Calculations on NbWS3Te [P3m1, #156] (-1% (0001) biaxial strain) with rev-vdW-DF2 yield a N(E) within ~0.2 eV of E_F of 0.556 states/eV per atom.